Simulation summary

* Mg in place of one Si atom 2.7 Å below the Si-terminated hexagonal MoSi2(10-11) surface: rev-vdW-DF2 height h of Mg above the top atoms of the bare surface -2.72 Å, shift of Mg from its lattice site 0.03 Å, r(Mg–nearest Si) 2.60 Å, r(Mg–nearest Mo) 2.64 Å, atoms-in-molecules (AIM) charge of magnesium 1.48 e, maximum host-atom displacement 0.13 Å